Calculated properties

Task: estimate the r²SCAN result for CsRaSiO3(OH) in P21.
Answer: electron density of states mass 0.41 m_e, effective density of conduction states at 300 K 6.7e+18 per cm³, distance to the next conduction band 0.87 eV, hole mass 4.9 m_e, hole density of states mass 4.9 m_e and effective density of valence states at 300 K 2.8e+20 per cm³

Q: What does r2SCAN shifted to the HSE06 gap give for monoclinic BaHfWN$_4$ (barium hafnium tungsten nitride) in P2$_1$/m?
A: The refractive index at long wavelengths is 2.43, the electronic permittivity is 5.92, the refractive index at 589 nm is 2.55, the birefringence at long wavelengths is 0.203, the birefringence at 589 nm is 0.220 and the Abbe number is 15.

Task: estimate the r²SCAN result for tetragonal Mg-Ti-Pt-Zn compound MgTiPt$_4$Zn$_2$ in P4/mmm.
Answer: mean Bader basin volume (Mg) 4.9 Å³, mean Bader basin volume (Ti) 8.9 Å³, mean Bader basin volume (Pt) 20.8 Å³ and mean Bader basin volume (Zn) 10.8 Å³

Q: What does r²SCAN give for Rh2In3 in Immm?
A: The interband ε2 (0.5 eV) is 84, the interband ε2 (0.75 eV) is 22, the interband ε2 (1 eV) is 13, the interband ε2 (1.25 eV) is 12, the interband ε2 (1.5 eV) is 11 and the interband ε2 (2 eV) is 9.6.

Q: What does r²SCAN give for KC3O5N4H in P-1?
A: The mean Bader basin volume (K) is 19.9 Å³, the mean Bader basin volume (C) is 7.0 Å³, the mean Bader basin volume (O) is 15.4 Å³, the mean Bader basin volume (N) is 11.4 Å³ and the mean Bader basin volume (H) is 5.9 Å³.

Task: estimate the r2SCAN+rVV10 result for RbVPS5 in C2/m.
Answer: formation energy -0.92 eV/atom

Q: What does r²SCAN give for monoclinic Ca$_2$GaTcO$_6$ (calcium gallium technetium oxide) in P2$_1$/c?
A: The resistivity times mean free path along worst axis is 228 ×10⁻¹⁶ Ω m² and the spin polarisation of current is 100 %.

Q: What does r2SCAN+rVV10 give for pilsenite (Bi$_4$Te$_3$)?
A: The interband ε2 (0.5 eV) is 30, the interband ε2 (0.75 eV) is 33, the interband ε2 (1 eV) is 35, the interband ε2 (1.25 eV) is 39, the interband ε2 (1.5 eV) is 45 and the interband ε2 (2 eV) is 57.

Task: estimate the r2SCAN+rVV10 result for monoclinic CoTa$_2$S$_6$ (cobalt tantalum sulfide) in C2/m.
Answer: bulk over shear modulus 1.76, longitudinal sound speed 3.74 km/s, transverse sound speed 2.13 km/s, mean sound speed 2.37 km/s, Debye temperature 264 K and minimum lattice thermal conductivity 0.62 W/(m K)

Q: What does r2SCAN+rVV10 give for monoclinic AuSnAsTe$_3$ in P2$_1$/m?
A: The formation energy is -0.03 eV/atom.

Q: What does r²SCAN give for orthorhombic Fe-Zr-In compound Fe$_2$ZrIn in Pmma?
A: The mean Bader charge (Fe) is -0.40 e, the mean Bader charge (Zr) is 1.34 e and the mean Bader charge (In) is -0.55 e.

Task: estimate the r²SCAN result for SrCu10In in Pmmm.
Answer: field gradient Vzz (Sr) 5.33 ×10²¹ V/m², field gradient's asymmetry (Sr) 0.17, quadrupole coupling size (Sr) 39.3 MHz, highest NQR line (Sr) 6.53 MHz, field gradient Vzz (In) 13.9 ×10²¹ V/m² and field gradient's asymmetry (In) 0.17

Task: estimate the r²SCAN result for monoclinic Ag-In-Ga compound Ag$_2$In$_2$Ga in C2/m.
Answer: states at the Fermi level per eV per atom of its element (Ag 4d) 0.059, states at the Fermi level per eV per atom of its element (In 5s) 0.13, states at the Fermi level per eV per atom of its element (In 5p) 0.31, states at the Fermi level per eV per atom of its element (Ga 4s) 0.10 and states at the Fermi level per eV per atom of its element (Ga 4p) 0.38

Q: What does r²SCAN give for monoclinic W-Fe-Pt compound WFePt$_6$ in C2/m?
A: The resistivity times mean free path along worst axis is 15.4 ×10⁻¹⁶ Ω m² and the spin polarisation of current is 4 %.

Task: estimate the r²SCAN result for Fe2NiB in Pnma.
Answer: magnetisation 1.55 T and spin polarisation at Fermi level -36 %

Task: estimate the r2SCAN+U result for BiMgCo3O8 in R-3m.
Answer: volume 11.2 Å³/atom

Task: estimate the r²SCAN result for NaLi2Cl3 in I4/mmm.
Answer: calculated band gap 6.62 eV

Task: estimate the r2SCAN+U+rVV10 result for CrOBr in Pmmn.
Answer: energy above hull 59 meV/atom and density 4.71 g/cm³

Q: What does r2SCAN+rVV10 give for CsKAgP in P21/m?
A: The volume is 30.6 Å³/atom.

Q: What does r2SCAN+rVV10 give for SrHoInCl6 in P-31c (remark: 4f levels left out)?
A: The calculated least direct gap is 3.91 eV.

Task: estimate the r²SCAN result for tetragonal Sc-Ta-Rh compound Sc$_3$TaRh$_{12}$ in P4/mmm.
Answer: plasma frequency 5.02 eV, rms Fermi velocity 4.10 ×10⁵ m/s, resistivity times mean free path 9.02 ×10⁻¹⁶ Ω m², lowest plasma frequency 4.65 eV, highest plasma frequency 5.19 eV and resistivity times mean free path along best axis 8.32 ×10⁻¹⁶ Ω m²

Q: What does r2SCAN+rVV10 give for CsSeH in P21/m?
A: The formation energy is -0.87 eV/atom.
In experiments on CsSeH (Pm-3m), the formation enthalpy is -36.7 kcal/mol (298 K).

Q: What does HSE give for triclinic C$_7$H$_2$BrF$_4$NO in P$\bar{1}$?
A: The calculated least direct gap is 3.81 eV and the calculated band gap with spin-orbit coupling is 3.69 eV.

Q: What does r2SCAN+rVV10 give for trigonal NaPbNpBr$_6$ (sodium lead neptunium bromide) in P$\bar{3}$1c?
A: The net magnetic moment is 0.44 μB/atom.